{"compound": "monoclinic HfO2", "space_group": "P21/c", "system": "P on O's site, on the O site with 4 Hf neighbours at a mean 2.20 Å, net spin 1 μB at charge +4 and 0 μB at charge +3", "method": "HISS", "remark": "it has rearranged away from the named sites; one charge is never the lowest (negative U); an unsure charge correction", "ΔQ in the one-dimensional configuration coordinate diagram (+4/+3) [amu^½ Å]": 2.57, "largest single-atom relaxation between charge states +4 and +3 [angstrom]": 0.12}
{"compound": "α-quartz SiO2", "space_group": "P3221", "system": "Cu in an interstitial position (Cu_{i}), net magnetization 1 μB (q = 0), 0 μB (q = -1), metastable geometry for q = 0", "method": "HISS", "remark": "one charge is never the lowest (negative U)", "ΔQ in the one-dimensional configuration coordinate diagram (0/-1) [amu^½ Å]": 3.95, "largest single-atom relaxation between charge states 0 and -1 [angstrom]": 0.34}
{"compound": "alpha-Al2O3", "system": "P replacing O (P_{O}), spin-polarized, total moment 0 μB at charge state +7 and 1 μB at charge state +6", "method": "r2SCAN meta-GGA", "remark": "it has rearranged away from the named sites; one charge is never the lowest (negative U); the same atoms are lower as another defect; an unsure charge correction", "ΔQ in the one-dimensional configuration coordinate diagram (+7/+6) [amu^½ Å]": 2.31, "largest single-atom relaxation between charge states +7 and +6 [angstrom]": 0.26}
{"compound": "beta-Si3N4", "system": "O in an interstitial position (O_{i}), spin-polarized, total moment 1 μB at charge state -1 and 0 μB at charge state -2", "method": "r2SCAN meta-GGA", "remark": "one charge is never the lowest (negative U)", "ΔQ in the one-dimensional configuration coordinate diagram (-1/-2) [amu^½ Å]": 6.63, "largest single-atom relaxation between charge states -1 and -2 [angstrom]": 0.84}